DFT results

| Formula | Space group | Functional | Mean atomic volume [A^3/atom] |
|---|---|---|---|
| trigonal TcNaCsF₆ | P3̄1c | r²SCAN | 20.2 |
| tetragonal InRhCu₂ | P4/mmm | r²SCAN | 14.2 |